Computed values

At the r2SCAN+U level, brownmillerite Sr$_{2}$MnAlO$_{5}$ (for T = 300 K) shows a lattice thermal conductivity along the a axis within a single 100 nm grain of 1.6 W/(m K), a κ$_{L}$ ∥ b (within one 100 nm grain) of 2.5 W/(m K) and a c-axis lattice thermal conductivity of a single 100 nm grain of 3.3 W/(m K).
According to r2SCAN+rVV10, tetradymite (Bi$_{14}$Te$_{13}$S$_{8}$) (space group R$\bar{3}$) (for T = 300 K) has a lattice thermal conductivity along the a axis within a single 100 nm grain of 1.0 W/(m K), a κ$_{L}$ ∥ b (within one 100 nm grain) of 1.0 W/(m K) and a c-axis lattice thermal conductivity of a single 100 nm grain of 0.26 W/(m K).
According to r2SCAN+rVV10, Ba$_{5}$CrN$_{5}$ (space group C2/m) (for T = 300 K) has a lattice thermal conductivity along the a axis within a single 100 nm grain of 2.2 W/(m K), a κ$_{L}$ ∥ b (within one 100 nm grain) of 2.1 W/(m K) and a c-axis lattice thermal conductivity of a single 100 nm grain of 0.90 W/(m K).
According to r2SCAN, BaVO$_{3}$Cl (space group Pnma) (for T = 300 K) has a lattice thermal conductivity along the a axis within a single 100 nm grain of 1.2 W/(m K), a κ$_{L}$ ∥ b (within one 100 nm grain) of 4.1 W/(m K) and a c-axis lattice thermal conductivity of a single 100 nm grain of 0.93 W/(m K).
At the r2SCAN+rVV10 level, CoCrSe2 (space group Pmm2) (at 300 K) (remark: metallic, and in good metals electrons carry most of the heat; the lattice part leaves out scattering by electrons, so may be too high) shows a lattice thermal conductivity along the a axis within a single 100 nm grain of 7.1 W/(m K), a κ$_{L}$ ∥ b (within one 100 nm grain) of 7.3 W/(m K) and a c-axis lattice thermal conductivity of a single 100 nm grain of 0.88 W/(m K).
At the r2SCAN level, CaCuMg30O32 (space group P4/mmm) (at 600 K) shows a lattice thermal conductivity along the a axis within a single 100 nm grain of 7.2 W/(m K), a κ$_{L}$ ∥ b (within one 100 nm grain) of 7.2 W/(m K) and a c-axis lattice thermal conductivity of a single 100 nm grain of 7.9 W/(m K).
At the r2SCAN+U level, AuCrF$_{6}$ (space group R$\bar{3}$) (for T = 600 K) shows a lattice thermal conductivity along the a axis within a single 100 nm grain of 2.8 W/(m K), a κ$_{L}$ ∥ b (within one 100 nm grain) of 2.8 W/(m K) and a c-axis lattice thermal conductivity of a single 100 nm grain of 3.8 W/(m K).
At the r2SCAN level, AgScSnS$_{4}$ (space group Imma) (for T = 300 K) shows a lattice thermal conductivity along the a axis within a single 100 nm grain of 1.6 W/(m K), a κ$_{L}$ ∥ b (within one 100 nm grain) of 1.5 W/(m K) and a c-axis lattice thermal conductivity of a single 100 nm grain of 1.2 W/(m K).
According to r2SCAN+rVV10, MgCdZn$_{2}$Te$_{4}$ (space group I$\bar{4}$2m) (for T = 300 K) has a lattice thermal conductivity along the a axis within a single 100 nm grain of 3.0 W/(m K), a κ$_{L}$ ∥ b (within one 100 nm grain) of 3.0 W/(m K) and a c-axis lattice thermal conductivity of a single 100 nm grain of 2.4 W/(m K).
At the r2SCAN level, Ce3AlVS7 (space group P63) (at 600 K) shows a lattice thermal conductivity along the a axis within a single 100 nm grain of 0.75 W/(m K), a κ$_{L}$ ∥ b (within one 100 nm grain) of 0.75 W/(m K) and a c-axis lattice thermal conductivity of a single 100 nm grain of 1.2 W/(m K).
According to r2SCAN, YMgGaS4 (space group Imma) (at 300 K) has a lattice thermal conductivity along the a axis within a single 100 nm grain of 3.5 W/(m K), a κ$_{L}$ ∥ b (within one 100 nm grain) of 3.3 W/(m K) and a c-axis lattice thermal conductivity of a single 100 nm grain of 2.8 W/(m K).
According to r2SCAN, ZnIrSbO$_{6}$ (space group P4$_{2}$nm) (for T = 300 K) has a lattice thermal conductivity along the a axis within a single 100 nm grain of 9.4 W/(m K), a κ$_{L}$ ∥ b (within one 100 nm grain) of 9.4 W/(m K) and a c-axis lattice thermal conductivity of a single 100 nm grain of 10 W/(m K).